DFT results

Within rev-vdW-DF2, monoclinic SbIF2 [Cm, #8] is found to have a net spin moment of 0.0 μ_B/atom.
Within r2SCAN+D4, trigonal Cd2LiBrCl4 [P-3m1, #164] is found to have a net spin moment of 0.0 μ_B/atom.
Within r2SCAN, tetragonal PdAuAl4 intermetallic [P4/mmm, #123] is found to have a net spin moment of 0.0 μ_B/atom.
Within HSE06, LiHF2 [I-4m2] is found to have a net spin moment of 0.0 μ_B/atom.